DFT results

PBEsol gives monoclinic Ag₂Cr₂SnS₆ in C2 (remark: doubtful) a hole effective mass (harmonic mean over directions) of 2.783 m_e.
TASK gives vacancy-ordered double perovskite Rb2SeBr6 in Fm-3m (-2.4% uniaxial strain along [111]) a hole effective mass (harmonic mean over directions) of 2.135 m_e.
r²SCAN+D3(BJ) gives monoclinic C₄H₄N₈ in P2₁/c (remark: doubtful) a hole effective mass (harmonic mean over directions) of 3.192 m_e.
BEEF-vdW predicts that LaInCaTe3 in Cmcm has a hole effective mass (harmonic mean over directions) of 0.675 m_e.
r2SCAN predicts that rhombohedral SrZnAsH in R-3m has a hole effective mass (harmonic mean over directions) of 0.215 m_e.
PBEsol predicts that tetragonal Sr₃Sc₂O₆ in I4/mmm has a hole effective mass (harmonic mean over directions) of 1.257 m_e.
r²SCAN+D4 gives triclinic Cs₂H₂SSe in P-1 (remark: doubtful) a hole effective mass (harmonic mean over directions) of 1.157 m_e.
r2SCAN predicts that monoclinic Sr₂CaHf₃O₉ in Pm (remark: doubtful) has a hole effective mass (harmonic mean over directions) of 1.023 m_e.
HSE06 gives MnTiF6 in P-1 (-3% biaxial strain in the (010) plane) (remark: doubtful) a hole effective mass (harmonic mean over directions) of 1.962 m_e.
optB88-vdW gives monoclinic C₂₈H₁₀F₈Se₄ in P2₁/c (remark: doubtful) a hole effective mass (harmonic mean over directions) of 2.043 m_e.
vdW-DF3-opt1 gives tetragonal Rb₂TeCl₄Br₂ in I4/mmm a hole effective mass (harmonic mean over directions) of 1.200 m_e.
r2SCAN gives orthorhombic Ba₂In₂O₅ in Ima2 (uniaxially strained by +2% along [010], zero transverse strain) (remark: doubtful) a hole effective mass (harmonic mean over directions) of 0.763 m_e.
PBEsol gives cubic CaF₂ in Fm-3m (+1% uniaxial strain parallel to [111]) a hole effective mass (harmonic mean over directions) of 1.963 m_e, an energy relative to the unstrained structure of 0.353 meV atom⁻¹ and a uniaxial stress (+ tensile, − compressive) of 0.848 GPa.
PBEsol gives monoclinic YAlTa₂O₈ in P2 a hole effective mass (harmonic mean over directions) of 1.920 m_e and a median photon energy hν for optical transitions of 8.257 eV.
PBEsol gives monoclinic Na₂InFeO₄ in P2/m (remark: doubtful) a hole effective mass (harmonic mean over directions) of 1.616 m_e.
r2SCAN gives monoclinic Cs₂Mg₂KTlTe₄ in Cm (remark: doubtful) a hole effective mass (harmonic mean over directions) of 0.757 m_e.
r2SCAN gives Na2CdSiSeS3 in Cmm2 a hole effective mass (harmonic mean over directions) of 1.017 m_e and a total energy with respect to the Cm-ordered phase of 1.623 meV atom⁻¹.
r²SCAN+rVV10 gives trigonal LaNiO₆Cl in P312 (remark: not the ground state; doubtful) a hole effective mass (harmonic mean over directions) of 4.196 m_e.
LDA predicts that tetragonal SnSi₅C₆ in P-4m2 (remark: doubtful) has a hole effective mass (harmonic mean over directions) of 0.621 m_e.
N12 predicts that In3Al2P3As2 in R3m (-2.4% biaxial strain in the (0001) plane) has a hole effective mass (harmonic mean over directions) of 0.203 m_e.
rSCAN gives tetragonal LiZn₂AlSe₄ in I-4 (at the lattice parameters of LiCd₂AlSe₄) a hole effective mass (harmonic mean over directions) of 0.498 m_e.
PBEsol gives tetragonal CaHfPb₂O₆ in P4mm (remark: doubtful) a hole effective mass (harmonic mean over directions) of 1.884 m_e.
TASK gives rhombohedral Al₆N₅As in R3 (under biaxial strain of +0.5% in the (0001) plane) a hole effective mass (harmonic mean over directions) of 0.891 m_e.
PBEsol gives zinc-blende SiGe in F-43m (-1.2% uniaxial strain parallel to [001]) (remark: doubtful: the gap is so narrow that the bands may be inverted) a hole effective mass (harmonic mean over directions) of 0.159 m_e.
PBEsol predicts that orthorhombic Sc₃Ga₂Al₃P₈ in Cmm2 (under biaxial strain of +1.6% in the (001) plane) has a hole effective mass (harmonic mean over directions) of 1.636 m_e, an energy relative to the unstrained structure of 2.701 meV atom⁻¹ and a mean in-plane stress σ∥ (positive = tensile) of 1.240 GPa.
PBEsol predicts that tetragonal CdInGaGeN₄ in I-4 (-3% uniaxial strain parallel to [100]) has a hole effective mass (harmonic mean over directions) of 0.264 m_e, an energy relative to the unstrained structure of 4.653 meV atom⁻¹ and a uniaxial stress (+ tensile, − compressive) of -3.552 GPa.
rev-vdW-DF2 gives monoclinic HfSn₂S₆ in C2/m a hole effective mass (harmonic mean over directions) of 0.555 m_e.
AK13 predicts that trigonal CaZrN₂O₈ in P-3 (remark: doubtful) has a hole effective mass (harmonic mean over directions) of 2.128 m_e.
r2SCAN predicts that monoclinic Y₆ScBN₈ in P2/m has a hole effective mass (harmonic mean over directions) of 0.428 m_e.
r2SCAN gives orthorhombic SrAsP in Pna2₁ a hole effective mass (harmonic mean over directions) of 1.443 m_e.
r2SCAN gives IrAsTe in Pca21 (-1.5% uniaxial strain along [010]) (remark: doubtful) a hole effective mass (harmonic mean over directions) of 0.340 m_e.
WC gives LaSH in P-6m2 a hole effective mass (harmonic mean over directions) of 0.429 m_e.